Calculated properties

## Ni3Bi2 intermetallic [Ibam, No. 72]
DFT (r2SCAN) results
unscreened intraband plasma energy: 3.06 eV
unscreened plasma energy (minimum over polarisation directions): 2.05 eV
lowest plasmon energy: 15.58 eV
localized surface plasmon resonance quality factor −ε1/ε2 at 633 nm: 0.08
percentage of solar radiation absorbed by an opaque slab: 46 %
luminous transmittance of a 10 nm thick film: 32 %

## boron oxide [P2_12_12_1, No. 19]
DFT (r2SCAN) results
B 2p orbital occupancy per atom: 1.1
barycentre of the filled part of the B 2p band referenced to the valence band edge Ev: -6.14 eV
O 2p orbital occupancy per atom: 4.9
barycentre of the filled part of the O 2p band referenced to the valence band edge Ev: -3.96 eV